Formula	Symmetry	Case	Theory	Remark	Result
amorphous-state HfOF₂	-	ligand transfer F* + AlCl(CH3)2 → Cl* + AlF(CH3)2, which hands Cl to a top Hf atom (originally bonded to 6 F), in-plane supercell area: 1.39 nm2	RPBE//r2SCAN+rVV10	r2SCAN+rVV10 missed its lab check on barriers; a lower path may exist; one site of one small amorphous model; the barrier may be largely the molecule's release from another site	activation barrier (from the adsorbed state) 0.73 eV; transition-state energy (relative to the separated reactants) 0.28 eV; reverse barrier (from the adsorbed products) 0.79 eV; overall barrier (largest rise from any state to a later one, desorption included) 0.73 eV
tantalum disilicide	P6₂22	Be impurity, chemical potentials bounded by the elemental phases or spontaneous vacancy formation, competing compounds not considered	RPBE on r2SCAN geometries	not checked against measurements	equilibrium activation energy of diffusion as an interstitial, from its most stable site (Ta-rich) 3.65 eV; equilibrium activation energy of diffusion as an interstitial, from its most stable site (Si-rich) 2.98 eV
amorphous indium gallium zinc oxide with an atomic ratio of In:Ga:Zn = 1:3:2	-	O atom (bonded to 2 Ga and 2 Zn; 3.34 Å from the defect) at an O vacancy with one H 3.8 Å away (charge -1; as H on metal; the missing O was bonded to 3 Ga; the metals nearest to the vacant site are Ga at 1.4 Å, In at 2.1 Å, Zn at 2.4 Å, Ga at 3.3 Å and Ga at 3.4 Å)	LAK on r2SCAN geometries	such values missed their lab check; a learned potential made the glass; metals trap two of the electrons, and in HSE06 such forms are almost never as stable as charge +1	quadrupole coupling C_Q of ¹⁷O 3.21 MHz
Zn–(Me-amd) bond cleavage in Zn(Me-amd)(C₂H₅)* on Co(0001), giving Zn(C₂H₅)* + Me-amd*	-	Me-amd: N,N'-dimethylacetamidinate	harmonic transition-state theory on RPBE//rev-vdW-DF2	no saddle, as the path falls straight to the products; a reactant or product has no intact minimum	log10 of the backward rate constant in s⁻¹ (300 °C, per site at unit coverages) 1.0
amorphous In-Ga oxide (In:Ga = 2:1)	-	In atom (bonded to 6 O; 3.40 Å from the defect) at an O vacancy holding two H (charge +2; as one H on metal and a hydroxyl; the missing O was bonded to 2 In and 1 Ga; nearest metals Ga at 1.9 Å, In at 2.2 Å, In at 2.2 Å, In at 3.4 Å and In at 3.7 Å)	LAK on r2SCAN geometries	such values missed their lab check, which had only other elements; a learned potential made the glass; the sign means little, as η is near 1	quadrupole coupling C_Q of ¹¹⁵In 308 MHz
fluorinated (111) surface of bixbyite In₂O₃ (10.1 F per nm²)	-	etch step *InF4 + *O + HF(g) + H2O(g) → *InF4-F + *O-H + H2O(g) (HF splitting its H-F bond over InF4 and O, with H2O as the proton's relay), lateral cell size: 1.78 nm²	r2SCAN+rVV10	other bonds change too; the surface has many forms, and lower ones may exist	In-F distance at the transition state (a bond that the reaction forms) 2.01 Å; O-H distance at the transition state (a bond that the reaction forms, shorter of two) 1.01 Å; O-H distance at the transition state (a bond that the reaction forms, longer of two) 1.21 Å; F-H distance at the transition state (a bond that the reaction breaks) 1.56 Å; O-H distance at the transition state (a bond that the reaction breaks) 1.23 Å; lower bound on the transition state's imaginary frequency 502 cm-1
bond-breaking step RuCl₄* → RuCl₃* + Cl* on aluminum-precovered ruthenium (0001), 13.8 Al nm⁻²	-	periodic surface cell of 1.02 square nanometres	RPBE//rev-vdW-DF2	further bonds break past the saddle	activation barrier from the adsorbed reactant 0.38 eV; energy of the transition state relative to the gas-phase reactant -3.80 eV; energy of the transition state less that on the clean surface, both relative to the gas -0.18 eV
solid Sr(hmds)2(tmeda)	-	molecular crystal, SG C2/c, 2 f.u./primitive cell	PBE0-D4//rev-vdW-DF2	the same calculation in rev-vdW-DF2 missed its lab check on differences between like compounds	static sublimation energy (no vibrations) 140.5 kJ/mol; sublimation enthalpy at 298 K (estimated as the static energy minus 2RT) 135.6 kJ/mol; D4 dispersion part of the static sublimation energy 145.9 kJ/mol
quartz (silicon(IV) oxide)	P3₂21	Mg-S pair (Mg_Si–S_O), charge +2, C1 symmetry, local vibrational mode: the only one, mainly a stretch of O-S, in a phonon gap	DFT-r2SCAN	may lie within the host's longitudinal optical band	share of the mode's kinetic energy (on an O 1.59 Å from the defect's S) 0.54; share of the mode's kinetic energy (on the defect's S) 0.17; share of the mode's kinetic energy (on an O 1.62 Å from the defect's S) 0.14
substitutional As on the Ga site near the interface of HfO₂ on GaAs(110)	-	4.9 Å deep in GaAs at the lower interface 2, GaAs(110)/HfO₂, 4 As neighbours	DFT-HSE06	one site in one model	net spin moment (charge state -2) 0.00 μB; length of the As atom's shortest bond, to Ga (charge state -2) 2.458 Å; intrinsic atomic orbital (IAO) charge of the As atom (charge state -2) 0.04 e
baddeleyite (zirconium(IV) oxide)	-	Al-N pair (Al_Zr–N_O), charge +1, spin 1/2, on the O site with 3 Zr at a mean 2.09 Å, about C1 symmetry, nucleus: Zr with 7 O at 2.01 to 2.37 Å, 2.97 Å from the atom with the most spin	r2SCAN on HSE06 geometries	this charge is never the stable one; the isotropic part is numerically unsure by about 3 MHz; the isotropic part lacks core polarization; in a test radical the isotropic part was over 25% off the all-electron value	isotropic ⁹¹Zr hyperfine coupling a -4.71 MHz
zinc-blende SiGe	F-43m	S on Si's site, an ordered alloy, charge +1, spin 1/2, about Td symmetry, nucleus: S with 4 Ge at 2.51 Å, part of the defect, 2.51 Å from the atom with the most spin	DFT-HSE06	the isotropic part lacks core polarization	principal ³³S hyperfine value (smallest in size) 374 MHz; principal ³³S hyperfine value (middle in size) 374 MHz; principal ³³S hyperfine value (largest in size) 374 MHz
cyclo[C(CH2O)CHCHCHCH] adsorbed on Rh(100)	-	-	rev-vdW-DF2	-	shortest bond from adsorbate O to surface Rh 2.07 Å; shortest bond from adsorbate C to surface Rh 2.14 Å; O-C bond length within the adsorbate 1.43 Å; longest C-C bond length within the adsorbate 1.51 Å
gaseous CoCp(CO)(OH2)⁺	-	doublet, cation of: aqua(carbonyl)(cyclopentadienyl)cobalt	ωB97X-D3(BJ)	-	Hirshfeld charge on the Co atom 0.20 e; Hirshfeld charge on the cyclopentadienyl ligand 0.33 e; Hirshfeld charge on the carbonyl ligand 0.16 e; Hirshfeld charge on the aqua ligand 0.31 e; Hirshfeld spin population on the Co atom 0.98; Hirshfeld spin population on the cyclopentadienyl ligand 0.00
a free-standing (001) film of 6 cation layers cut from monoclinic (P21/c) Hf0.5Zr0.5O2	-	Hf and Zr in alternate planes, 2×1 cell, bare, doped with 2 Lu for Hf and 1 O vacancy per 53 Å² cell, dopants in the outermost cation layer at the face with the lower vacuum level before doping	LDA on r2SCAN+rVV10 geometries	the same calculation in r2SCAN+rVV10 missed its lab check	segregation energy from the film's middle (negative if favorable) -0.730 eV per Lu
isolated Mn adatom at the A-type step (square microfacet) of Os(0001)	-	-	RPBE	the same calculation in r2SCAN+rVV10 missed its lab check on barriers	hopping barrier on the upper terrace 0.182 eV; hopping barrier along the step's foot 0.614 eV; barrier for descending the step by a hop, from its upper edge 0.258 eV; Ehrlich-Schwoebel barrier by a hop (descent saddle less terrace saddle) 0.149 eV
θ-Al2O3	C2/m	Hf on Al's site next to Hf on Al's site, charge +1, spin 1/2, on the Al site with 6 O at a mean 1.93 Å and the Al site with 6 O at a mean 1.93 Å, about Cs symmetry, nucleus: Al with 6 O at 1.84 to 2.01 Å, 3.01 Å from the atom with the most spin, mean of 2 alike	DD-PBE0 on HSE06 geometries	-	quadrupole coupling eQVzz/h of ²⁷Al -1.85 MHz; net spin on the atom (in its Voronoi cell) 0.002 electrons
the reaction Cu(P(CH3)3)Cp(g) + 1/6 (CH3)3CNH2(g) → Cu(s) + CpH(g) + P(CH3)3(g) + 1/6 CH3CCH(g) + 1/6 HCN(g)	-	-	r2SCAN+rVV10//rev-vdW-DF2	this method missed its lab check, putting depositions too far uphill	electronic reaction energy 0.68 eV; reaction free energy with each gas at 1 bar (200 °C) -0.20 eV; reaction free energy with each gas at 1 bar (300 °C) -0.36 eV; reaction free energy with each gas at 1 bar (400 °C) -0.52 eV
reaction AlH(CH3)2* → AlH(CH3)* + CH3* on Al-terminated RuAl(100) precovered with 2.5 (EtCp) per nm²	-	periodic surface cell of 1.61 square nanometres	optB88-vdW//rev-vdW-DF2	the same calculation in rev-vdW-DF2 missed its lab check on clean surfaces' barriers; the barrier may be too high, as the path starts above the reactants' lowest state; the layer rearranges into a higher form than its reference, and a lower one may exist; the search may have missed a lower arrangement of the layer; the barrier may be too low, as DFT didn't follow the whole path; the clean surface's cell may differ in width	energy of the transition state less that on the clean surface, both relative to the gas 1.56 eV
zinc-blende ZnS	F-43m	interstitial Mn	DFT-r2SCAN	-	Bader charge of the Mn atom (defect charge +2) 1.15 e; Bader charge of the Mn atom (defect charge +1) 0.88 e; Bader charge of the Mn atom (defect charge 0) 0.56 e
Cu(CH3N(CH3)CH2C(CH3)O)(dmap) adsorbed on Al/Cu-terminated η2-CuAl(001) (axes b < c < a)	-	dmap: 1-dimethylamino-2-propoxide	optB88-vdW//rev-vdW-DF2	the same calculation in rev-vdW-DF2 missed its lab check	formation energy (against Cu(s), CH4(g), H2O(g), NH3(g) and H2(g)) 5.90 eV
cadmium(II) telluride	F4̄3m	In substituting for Cd at the Cd core of a 30° Shockley partial, Burgers vector 1/6⟨112⟩, line along ⟨110⟩, glide plane (111), core structure: glide set, unreconstructed, one defect per 18.5 Å of line	DFT-r2SCAN	this method missed its lab check in Si; only the best place tried, as it's hardly bound or is repelled; includes the potential of a charged line, which depends on the cell	binding energy to the dislocation (positive if they attract, charge +1) -0.17 eV
alpha-quartz GeO2	P3121	Hf on Ge's site next to Hf on Ge's site, charge +1, spin 1/2, about C1 symmetry, nucleus: Ge with 4 O at 1.72 to 1.75 Å, 3.68 Å from the atom with the most spin	DD-PBE0 on HSE06 geometries	a lower, rearranged state exists; the isotropic part lacks core polarization	isotropic ⁷³Ge hyperfine coupling a 1.81 MHz; axial ⁷³Ge hyperfine coupling b (A∥ = a + 2b) -0.08 MHz
Hf(CH₃O)(OH)₃ + H₂O → Hf(OH)₄ + CH₃OH TS (protolysis, gas phase)	-	singlet PES	ωB97X-D3(BJ)	-	Hf-O distance (breaking bond) 2.17 Å; Hf-O Mayer bond order (breaking bond) 0.54; H-O distance (breaking bond) 1.26 Å; H-O Mayer bond order (breaking bond) 0.44; Hf-O distance (forming bond) 2.20 Å; Hf-O Mayer bond order (forming bond) 0.57
aluminium arsenide	F4̄3m	relaxed [111] tensile loading at a fixed hydrostatic pressure of 4 GPa, with the pressurized crystal as the stress and strain reference	DFT-r2SCAN	not checked against measurements	ideal tensile strength (first peak of the true stress) 19.9 GPa; engineering tensile strain at the peak stress 20 %
gallium mononitride	-	Mg-vacancy pair (Mg_Ga–V_N), total magnetization (μB): 0 for q = +2, 1 for q = +1	DD-r2SCAN	one charge is never the lowest (negative U)	transition level above valence band (+2/+1) 1.03 eV; transition level below conduction band (+2/+1) 2.66 eV
4H-carborundum	-	C-Sc pair (C_Si–Sc_Si), 4H polytype, charge -1, C1 symmetry, atom: the defect's C, with 4 C as neighbours	DFT-r2SCAN	-	single-atom (Einstein) wavenumber (stiffest axis, with all other atoms held) 747 cm-1; single-atom (Einstein) wavenumber (middle axis, with all other atoms held) 672 cm-1; single-atom (Einstein) wavenumber (softest axis, with all other atoms held) 664 cm-1
the aqueous oxidation of the Ge-Si bond of Ge(OH)3-SiH3 (a cluster model of SiGe) by peracetic acid with HF	-	3 further explicit waters, etchant at 1 mol/L, its parts already together, multistep oxidation	ωB97M-V/SMD//B3LYP-D4	this method missed its lab check; no saddle was found, so a constrained structure stands in for it	electronic energy of the fifth transition state relative to the separated reactants (Si-O forms) -87.3 kJ/mol; electronic energy of the seventh transition state relative to the separated reactants (Si-F breaks and H transfer) -48.2 kJ/mol
SiH(NMe2)3 adsorbed on bare In0.5Ga0.5As(110)	-	adsorbed without dissociation, 0.69/nm²	r2SCAN+rVV10	the alloy is an ordered stand-in	shortest bond from adsorbate N to surface In 2.45 Å; largest change in Si-N bond length on adsorption 0.078 Å; largest change in C-N bond length on adsorption 0.032 Å
reaction Co(tmeda)Cl2(g) + 5/3 Al(N(CH3)2)3(g) → CoAl(s) + 2/3 AlCl3(g) + 5 CH3NCH2(g) + 3/2 C2H4(g) + 2 HCN(g) + 9/2 H2(g) + CH4(g)	-	tmeda: tetramethylethylenediamine	rev-vdW-DF2	this method missed its lab check, putting depositions too far uphill	electronic reaction energy 8.83 eV; reaction free energy with each gas at 1 bar (200 °C) -1.52 eV; reaction free energy with each gas at 1 bar (300 °C) -3.31 eV; reaction free energy with each gas at 1 bar (400 °C) -5.11 eV
reaction Ni(tmeda)(CH3)Cl* + H* → Ni(tmeda)Cl* + CH4* on Al-terminated NiAl(100)	-	tmeda: tetramethylethylenediamine	harmonic transition-state theory on r2SCAN+rVV10//rev-vdW-DF2	the same calculation in rev-vdW-DF2 missed its lab check on barriers; a bond is so stretched that an adsorbate may be little more than its pieces	log10 of the forward rate constant in s⁻¹ (200 °C, per site at unit coverages) -1.4; log10 of the forward rate constant in s⁻¹ (300 °C, per site at unit coverages) 0.8; log10 of the forward rate constant in s⁻¹ (400 °C, per site at unit coverages) 2.4
H-covered Ge(110)	-	reaction GeH3SiH3(g) + H* → GeH3* + SiH4(g) (exchange with a surface group; the molecule's Ge atom gives one of its own H atoms to the leaving group, and takes the surface's) at a surface Ge atom, 1.36 nm² simulation cell	rev-vdW-DF2//r2SCAN+rVV10	not checked against measurements	adsorption energy before reaction (negative if bound) -0.23 eV; reaction energy (from the separated reactants to the separated products) -0.37 eV; reaction energy (from the separated reactants to the adsorbed products, before desorption) -0.52 eV; desorption energy of the gaseous product 0.15 eV